Computed values

Q: What does r2SCAN give for Cu as a dilute alloying solute in Ti3Rh2In3 [No. 189] (remark: it replaces Rh)?
A: The E_sol at the solubility limit is 0.21 eV and the solute relaxation volume is -0.8 Å³ per solute atom.